TiCu4As2P2 (P3m1)
functional: r2SCAN+rVV10
total magnetic moment per atom: 0.00 Bohr magnetons per atom

B6Sb (P-3m1)
functional: the learned potential PET-MAD, at its own relaxed structure and not DFT's
MLIP-relaxed volume: 12.00 Å^3/atom
formation energy from a machine learning potential at its own optimized geometries: 0.130 eV per atom
energy relative to competing phases from a machine-learning potential at its own optimized geometries: 157 meV/atom

Ru2IrO5 (P4/m)
functional: r2SCAN
largest local moment: 0.85 Bohr magnetons
volume magnetization μ0M: 0.06 T
unsigned degree of spin polarisation at EF: 9 %
energy change from FM to the most stable non-FM ordering: -35 meV per magnetic atom

TiCoZnSb2 (R3m)
functional: r2SCAN+rVV10
theoretical band gap: 0.00 eV